Calculated properties

Crystal & Space group & System & Functional & Remark & Result \\
\hline
SiC & C2/m & neutral silicon vacancy (3-fold site), 48-atom simulation cell & r2SCAN & doubtful: a label or description may not fit the structure that was computed & average outward relaxation of the first-neighbor shell around the defect 0.267 Å \\
MoAl12 & Im-3 & neutral Al vacancy, 26-atom cell & PBEsol & - & average outward relaxation of the first-neighbor shell around the defect -0.029 Å; max. displacement of host atoms 0.269 Å \\
ZrN & P63/mmc & neutral zirconium vacancy, 36-atom simulation cell & r2SCAN & - & average outward relaxation of the first-neighbor shell around the defect 0.116 Å; max. displacement of host atoms 0.119 Å \\
AlNb2C MAX phase & P63/mmc & neutral aluminum vacancy, -0.75% biaxial strain in the (0001) plane of the ordered structure, 32-atom supercell & PBE & - & average outward relaxation of the first-neighbor shell around the defect -0.013 Å; max. displacement of host atoms 0.074 Å \\
Ti3Sr2BaO9 & P-3m1 & neutral oxygen vacancy (site 2 of 2), 30-atom simulation cell & PBEsol & - & average outward relaxation of the first-neighbor shell around the defect 0.165 Å; max. displacement of host atoms 0.167 Å \\
BaPtP & P213 & neutral Pt vacancy, 24-atom cell & LDA & - & average outward relaxation of the first-neighbor shell around the defect 0.121 Å; max. displacement of host atoms 0.127 Å \\
InAlSe3 & R3c & neutral Al vacancy, 30-atom cell & PBE & - & average outward relaxation of the first-neighbor shell around the defect 0.052 Å; max. displacement of host atoms 0.234 Å \\
CrMoN2 & P3m1 & neutral N vacancy (site 1 of 4), 32-atom cell & PBEsol & - & average outward relaxation of the first-neighbor shell around the defect 0.018 Å; max. displacement of host atoms 0.163 Å \\
ordered Ge0.625Si0.375 & P3m1 & neutral silicon vacancy (site 1 of 3), 32-atom simulation cell & PBE & - & average outward relaxation of the first-neighbor shell around the defect -0.055 Å; max. displacement of host atoms 0.359 Å \\
Y2ScInN4 & I4/mmm & neutral In vacancy, 32-atom cell & PBE & - & average outward relaxation of the first-neighbor shell around the defect 0.137 Å; max. displacement of host atoms 0.141 Å \\
Ga3In3P5As & P3m1 & neutral arsenic-on-gallium antisite (site 1 of 3), 36-atom simulation cell & PBE & - & average outward relaxation of the first-neighbor shell around the defect 0.109 Å; max. displacement of host atoms 0.168 Å \\
ordered Mg0.5Cd0.5In0.5Ga1.5O4 & R3m & neutral gallium vacancy, 28-atom simulation cell & PBEsol & - & average outward relaxation of the first-neighbor shell around the defect 0.196 Å; max. displacement of host atoms 0.348 Å \\
W3NbTe8 & Pm & neutral tellurium vacancy (site 8 of 8), 24-atom simulation cell & r2SCAN+D3(BJ) & - & average outward relaxation of the first-neighbor shell around the defect 0.150 Å; max. displacement of host atoms 0.224 Å \\
ordered Hf1.5Ti1.5CN2 & Cm & neutral hafnium vacancy (next to 3 C and 3 N), 36-atom simulation cell & r2SCAN & - & average outward relaxation of the first-neighbor shell around the defect 0.062 Å; max. displacement of host atoms 0.154 Å \\
ordered Sc0.2In0.6Al0.2N & R3m & neutral nitrogen vacancy (site 2 of 5), 30-atom simulation cell & r2SCAN & - & average outward relaxation of the first-neighbor shell around the defect -0.112 Å; max. displacement of host atoms 0.128 Å \\
MoN & P63/mmc & neutral molybdenum vacancy (site 1 of 2), 32-atom simulation cell & PBE & - & average outward relaxation of the first-neighbor shell around the defect 0.037 Å; max. displacement of host atoms 0.182 Å \\